monoclinic ordered KSn1.25Si1.75P3 [Pm] by r²SCAN (remark: doubtful: it includes the strain energy of another functional's geometry) -> ΔE_mix vs. Pnma KSn3P3 and Pnma KSi3P3 16.84 meV/atom